First-principles data

1. ordered In0.8Ga0.2Sb (space group R3m, No. 160): DFT-r2SCAN (remark: doubtful: it includes the strain energy of another functional's geometry) formation energy from the elements -0.23 eV per atom
2. ordered Sn0.1Ge0.9 (space group Imm2, No. 44): DFT-PBEsol formation energy from the elements 0.02 eV per atom
3. Ba3LaTa3O12 (space group R3m): AM05 formation energy from the elements -3.17 eV per atom
4. scandium indium gallium nitride Sc2In3GaN6 (space group P4mm, No. 99): SevenNet-0 (machine-learned potential) formation energy from the elements -0.52 eV per atom
5. intermetallic Fe7Co (space group P2/m, No. 10): DFT-r2SCAN (remark: doubtful: it includes the strain energy of another functional's geometry) formation energy from the elements -0.03 eV per atom
6. NbV3S4Se4 (space group P3m1, No. 156): PBE+D3(BJ) formation energy from the elements -0.89 eV per atom
7. intermetallic Ni5Zn4Ga (space group P4/m, No. 83): DFT-PBE formation energy from the elements -0.28 eV per atom
8. Zr3Sc5Si8 (space group C2): vdW-DF-cx (remark: doubtful: it includes the strain energy of another functional's geometry) formation energy from the elements -0.94 eV per atom
9. strontium oxide SrO (space group P63/mmc, No. 194), input structure: wurtzite (B4): RPBE formation energy from the elements -2.54 eV per atom; vs measured: SrO (NaCl type, Fm-3m): formation enthalpy -592 kJ/mol (298 K)
10. ordered Ga0.6Al0.4P0.2As0.8 (space group R3m, No. 160): DFT-PBE formation energy from the elements -0.41 eV per atom
11. ordered ZrS1.25Se0.75 (space group Cm, No. 8): revPBE (remark: doubtful: it includes the strain energy of another functional's geometry) formation energy from the elements -1.47 eV per atom
12. AgAlSSe (space group Cc): SCAN (remark: doubtful: it includes the strain energy of another functional's geometry) formation energy from the elements -0.82 eV per atom
13. barium lead oxide BaPbO3 (space group Imma, No. 74), initial space group C2/m: DFT-r2SCAN (remark: doubtful: it includes the strain energy of another functional's geometry) formation energy from the elements -1.96 eV per atom
14. Al5P3As2 (space group I-4m2): PBEsol+D3(BJ) formation energy from the elements -0.45 eV per atom
15. intermetallic MnFePt6 (space group P4/mmm, No. 123): optB86b-vdW formation energy from the elements -0.25 eV per atom
16. intermetallic Au3In (space group P-3m1, No. 164): DFT-PBEsol formation energy from the elements -0.01 eV per atom
17. Pb6SSe2Te3 (space group C2): optB86b-vdW (remark: doubtful: it includes the strain energy of another functional's geometry) formation energy from the elements -0.48 eV per atom
18. SnTiSe3Te, sheet: PET-OMat-S (machine-learned potential) formation energy from the elements -0.61 eV per atom
19. Mg2HgZnTe4 (space group R3m): DFT-r2SCAN (remark: doubtful: it includes the strain energy of another functional's geometry) formation energy from the elements -0.70 eV per atom
20. calcium copper phosphide CaCuP (space group P63/mmc, No. 194): DFT-r2SCAN (remark: doubtful: it includes the strain energy of another functional's geometry) formation energy from the elements -0.99 eV per atom
21. NaAlTe2 (space group Amm2): AM05 (remark: doubtful: it includes the strain energy of another functional's geometry) formation energy from the elements -0.44 eV per atom
22. Sc2Al2As3N (space group I4/mmm, No. 139): DFT-r2SCAN formation energy from the elements -0.95 eV per atom
23. lead germanide PbGe (space group I-4m2, No. 119): MACE-MPA-0 (machine-learned potential) formation energy from the elements 0.27 eV per atom
24. zirconium niobium nitride Zr5NbN6 (space group P-3m1, No. 164): DFT-PBE formation energy from the elements -1.64 eV per atom
25. ordered Sn0.25Ge0.5Si0.25O2 (space group P2, No. 3): DFT-PBEsol formation energy from the elements -1.88 eV per atom
26. intermetallic Au2In (space group P63/mmc, No. 194): DFT-PBEsol (remark: doubtful: it includes the strain energy of another functional's geometry) formation energy from the elements -0.09 eV per atom
27. GeAs2S2Te2 (space group Cm, No. 8): DFT-PBEsol formation energy from the elements -0.02 eV per atom
28. ordered Ga0.75Al0.25As0.75P0.25 (space group Amm2, No. 38): DFT-r2SCAN formation energy from the elements -0.51 eV per atom
29. intermetallic Fe2MnNi9 (space group Cmmm, No. 65): DFT-PBEsol formation energy from the elements -0.09 eV per atom
30. RuCu2Al6 (space group I4/mmm): DFT-PBEsol formation energy from the elements -0.21 eV per atom
31. Hg2Zn4Se3Te3 (space group P3m1, No. 156): r2SCAN+D3(BJ) formation energy from the elements -0.48 eV per atom
32. In7P2As5 (space group R3m): DFT (LDA) formation energy from the elements -0.21 eV per atom